{"formula": "W8Ta3Na3N16", "sg": "R-3m", "xc": "r2SCAN+rVV10", "crystal density [g cm⁻³]": 11.55, "crystal binding energy relative to isolated atoms [eV per atom]": 6.49, "density of states at the Fermi energy [per eV per atom]": 0.184}
{"formula": "CsSbTeSe", "sg": "R3m", "xc": "r2SCAN+rVV10", "crystal density [g cm⁻³]": 5.41, "decomposition energy ΔEd (compound minus competing phases) [meV atom⁻¹]": 46, "crystal binding energy relative to isolated atoms [eV per atom]": 2.89}
{"formula": "HfPb5Si4O15", "sg": "P1", "xc": "DFT-r2SCAN", "crystal density [g cm⁻³]": 6.36, "decomposition energy ΔEd (compound minus competing phases) [meV atom⁻¹]": 82, "crystal binding energy relative to isolated atoms [eV per atom]": 5.64}
{"formula": "Sn2Ti6O", "sg": "I4/mmm", "xc": "DFT-r2SCAN", "crystal density [g cm⁻³]": 6.16, "decomposition energy ΔEd (compound minus competing phases) [meV atom⁻¹]": 63, "crystal binding energy relative to isolated atoms [eV per atom]": 5.04, "density of states at the Fermi energy [per eV per atom]": 0.70}